Computed values

[DFT-PBEsol] Pt₄GeSn in P-6m2: formation enthalpy = -0.3 eV atom⁻¹
[PET-OMat-S (machine-learned potential)] Ga₂Y₅N₇ in R3m: formation enthalpy = -1.1 eV atom⁻¹
[DFT (r2SCAN)] Pb₃Th in Pm-3m: formation enthalpy = -0.3 eV atom⁻¹
[DFT-PBEsol] PtKS₆I in P-31m: formation enthalpy = 0.1 eV atom⁻¹
[LAK] Mo₃WN₂ in Imm2: formation enthalpy = -0.2 eV atom⁻¹
[r2SCAN+rVV10] Mn₃LiCsO₆ in C2 (remark: doubtful: it includes the strain energy of another functional's geometry): formation enthalpy = -2.0 eV atom⁻¹
[DFT-PBEsol] AlAg₃Co₂ in P2/m: formation enthalpy = 0.2 eV atom⁻¹
[DFT-PBEsol] AlGaIn₄As₆ in Cm: formation enthalpy = -0.2 eV atom⁻¹